Computed values

LDA predicts that AlB4NP4 (R3m) (at 5 GPa) has an electronic DOS in a window of about ±0.2 eV centered on the Fermi energy of 0.206 states/eV per atom.
MS0 gives trigonal carbon diselenide (CSe2) (P-3m1, no. 164) an electronic DOS in a window of about ±0.2 eV centered on the Fermi energy of 0.591 states/eV per atom and an average electron speed at the Fermi level of 6.245 10⁵ m/s.
SOGGA predicts that tetragonal CoPt7 (I4/mmm, no. 139) (under biaxial strain of +0.8% in the (001) plane) has an electronic DOS in a window of about ±0.2 eV centered on the Fermi energy of 1.365 states/eV per atom, a spin polarization P close to the Fermi level of -23.22 %, a largest local magnetic moment (spin contribution) of 2.032 μ_B, a strain energy per atom of 1.933 meV/atom and a mean in-plane stress σ∥ (positive = tensile) of 2.760 GPa.
r2SCAN+rVV10 gives Zr4SnC2Se (P-6m2) an electronic DOS in a window of about ±0.2 eV centered on the Fermi energy of 0.343 states/eV per atom.
PBEsol predicts that tetragonal CrFe5Pd2 (I4/mmm, no. 139) (remark: doubtful) has an electronic DOS in a window of about ±0.2 eV centered on the Fermi energy of 0.956 states/eV per atom, a spin polarization P close to the Fermi level of -18.99 %, a largest local magnetic moment (spin contribution) of 2.148 μ_B, a magnetocrystalline anisotropy energy (MAE, easy axis positive) of 0.092 meV/atom, a MAE per unit volume (positive for easy-axis anisotropy) of 1.244 MJ/m³ and an orbital magnetic moment of the most magnetic element of -0.014 μ_B.
rev-vdW-DF2 predicts that Hf3S2SeTe3 (R3) has an electronic DOS in a window of about ±0.2 eV centered on the Fermi energy of 0.230 states/eV per atom.
optPBE-vdW gives tetragonal Ta3Ru (P4/mmm, no. 123) an electronic DOS in a window of about ±0.2 eV centered on the Fermi energy of 0.460 states/eV per atom and an average electron speed at the Fermi level of 5.350 10⁵ m/s.
r2SCAN gives monoclinic Ca2Cu3PdGe2P2 (C2, no. 5) (under biaxial strain of +2.4% in the (001) plane) an electronic DOS in a window of about ±0.2 eV centered on the Fermi energy of 0.248 states/eV per atom, a strain energy per atom of 8.729 meV/atom and a mean in-plane stress σ∥ (positive = tensile) of 3.595 GPa.
r2SCAN+SOC gives orthorhombic W3Nb3Pt2 (Pmm2, no. 25) an electronic DOS in a window of about ±0.2 eV centered on the Fermi energy of 1.116 states/eV per atom.
r2SCAN gives orthorhombic CuNi2AuIn2 (Cmmm, no. 65) (uniaxially strained by -3% along [001]) an electronic DOS in a window of about ±0.2 eV centered on the Fermi energy of 0.460 states/eV per atom, a strain energy per atom of 1.569 meV/atom and a longitudinal stress in uniaxial tension (+) or compression (−) of -1.398 GPa.
vdW-DF3-opt1 gives TiTa3CN3 (P3m1) an electronic DOS in a window of about ±0.2 eV centered on the Fermi energy of 0.418 states/eV per atom.
TPSS predicts that hexagonal Ta4V3 (P6/mmm, no. 191) has an electronic DOS in a window of about ±0.2 eV centered on the Fermi energy of 1.051 states/eV per atom.
PBEsol gives trigonal Zr2PdMn3Al2 (P3m1, no. 156) (under biaxial strain of +1.6% in the (10-10) plane, other dimensions fixed) an electronic DOS in a window of about ±0.2 eV centered on the Fermi energy of 1.041 states/eV per atom, a spin polarization P close to the Fermi level of -29.75 %, a largest local magnetic moment (spin contribution) of 3.124 μ_B, a strain energy per atom of 5.812 meV/atom and a mean in-plane stress σ∥ (positive = tensile) of 3.634 GPa.
PBEsol+D3(BJ) gives Ga4NSb3 (P3m1) an electronic DOS in a window of about ±0.2 eV centered on the Fermi energy of 0.195 states/eV per atom.
r2SCAN gives W3Pb (Pm-3n) (+0.5% biaxial strain in the (111) plane) an electronic DOS in a window of about ±0.2 eV centered on the Fermi energy of 0.571 states/eV per atom, a strain energy per atom of 0.792 meV/atom and a mean in-plane stress σ∥ (positive = tensile) of 1.445 GPa.
HSE06 gives monoclinic LaPd4Al3 (C2/m, no. 12) (under biaxial strain of -2% in the (0001) plane) an electronic DOS in a window of about ±0.2 eV centered on the Fermi energy of 0.373 states/eV per atom.
LDA gives tetragonal Pt2CoNiGe2 (P-4m2, no. 115) an electronic DOS in a window of about ±0.2 eV centered on the Fermi energy of 0.450 states/eV per atom.
When unstrained Mn3Ir (phase not stated) is measured, the ordered moment is 2.6 μB (for Mn). r2SCAN predicts that tetragonal Mn3Ir (I4/mmm, no. 139) (under biaxial strain of -1.2% in the (001) plane) (remark: doubtful) has an electronic DOS in a window of about ±0.2 eV centered on the Fermi energy of 0.868 states/eV per atom, a spin polarization P close to the Fermi level of 32.50 % and a largest local magnetic moment (spin contribution) of 2.830 μ_B.
r2SCAN predicts that tetragonal Al2RuCu2 (I4/mmm, no. 139) has an electronic DOS in a window of about ±0.2 eV centered on the Fermi energy of 0.261 states/eV per atom.
PBEsol gives tetragonal SrZn2Ga2 (P4/nmm, no. 129) an electronic DOS in a window of about ±0.2 eV centered on the Fermi energy of 0.334 states/eV per atom.
PBEsol predicts that half-Heusler ErNiSb (F-43m, no. 216) (under biaxial strain of +1% in the (110) plane) has an electronic DOS in a window of about ±0.2 eV centered on the Fermi energy of 2.630 states/eV per atom, an average electron speed at the Fermi level of 0.529 10⁵ m/s, a spin polarization P close to the Fermi level of -92.46 %, a largest local magnetic moment (spin contribution) of 2.653 μ_B, a strain energy per atom of 2.256 meV/atom and a mean in-plane stress σ∥ (positive = tensile) of 1.645 GPa.
SCAN+rVV10 predicts that rhombohedral sulfur (S) (R-3m, no. 166) (under an applied pressure of 1.5 GPa) has an electronic DOS in a window of about ±0.2 eV centered on the Fermi energy of 0.304 states/eV per atom and an average electron speed at the Fermi level of 8.792 10⁵ m/s.
PBEsol predicts that cubic perovskite SrNbO3 (under an applied pressure of 10 GPa) has an electronic DOS in a window of about ±0.2 eV centered on the Fermi energy of 0.219 states/eV per atom.
As measured, UAsSe (P4/nmm) has an ordered moment of 1.5 μB (ZrSiS type, for U). MVS predicts that tetragonal UAsSe (P4/nmm, no. 129) has an electronic DOS in a window of about ±0.2 eV centered on the Fermi energy of 0.600 states/eV per atom, a spin polarization P close to the Fermi level of 80.52 % and a largest local magnetic moment (spin contribution) of 2.626 μ_B.
HSE06 gives tetragonal Ca2IrO4 (I4/mmm, no. 139) (remark: doubtful: the cell isn't fully relaxed) an electronic DOS in a window of about ±0.2 eV centered on the Fermi energy of 0.368 states/eV per atom, an elastic stiffness coefficient c11 of 137.7 GPa, an elastic stiffness coefficient c12 of 288.6 GPa, an elastic stiffness coefficient c13 of 83.27 GPa, an elastic stiffness coefficient c33 of 314.7 GPa and an elastic stiffness coefficient c44 of 62.78 GPa.
LDA gives trigonal HfRh2P2 (P-3m1, no. 164) (fixed HfCo2P2 cell) an electronic DOS in a window of about ±0.2 eV centered on the Fermi energy of 0.435 states/eV per atom.
r2SCAN+D3(BJ) gives monoclinic ordered Hf0.5Ti0.5S0.5SeTe0.5 (Pm, no. 6) (remark: doubtful: the cell's symmetry or starting geometry may have kept it from a lower structure) an electronic DOS in a window of about ±0.2 eV centered on the Fermi energy of 0.170 states/eV per atom.
PBEsol predicts that tetragonal CaPdSn6 (P4/mmm, no. 123) has an electronic DOS in a window of about ±0.2 eV centered on the Fermi energy of 0.515 states/eV per atom.
r2SCAN gives tetragonal AgNi6Au (P4/mmm, no. 123) an electronic DOS in a window of about ±0.2 eV centered on the Fermi energy of 1.121 states/eV per atom, a spin polarization P close to the Fermi level of -72.62 % and a largest local magnetic moment (spin contribution) of 0.670 μ_B.
HSE06 predicts that tetragonal La2TiZnAs2O2 (P-4m2, no. 115) (uniaxially strained by +0.75% along [100]) has an electronic DOS in a window of about ±0.2 eV centered on the Fermi energy of 0.349 states/eV per atom, a strain energy per atom of 0.402 meV/atom and a longitudinal stress in uniaxial tension (+) or compression (−) of 0.959 GPa.
PBEsol gives hexagonal Ni3Sb (P63/mmc, no. 194) (under an applied pressure of 20 GPa) an electronic DOS in a window of about ±0.2 eV centered on the Fermi energy of 0.678 states/eV per atom.
LDA gives Hf2Ga3 (Cmcm) an electronic DOS in a window of about ±0.2 eV centered on the Fermi energy of 0.410 states/eV per atom.